Tl<sub>3</sub>GaS<sub>3</sub> in P-1 | G0W0 with the Wannier-Mott model (from r²SCAN) | energy of the lowest-lying direct excitonic state at the G₀W₀+BSE level 2.26 eV